DFT-HSE06 run on CrSnSbO6 [P-31c] finished: calculated band gap = 2.87 eV
DFT-HSE06 run on C11H9Cl2NO5 [P-1] finished: calculated band gap = 2.35 eV
DFT-r2SCAN run on ThPaN3 [Pnma] finished: calculated band gap = 2.28 eV
DFT-HSE06 run on Ba2Pd4PtSn3 [P-4m2] finished: calculated band gap = 0.00 eV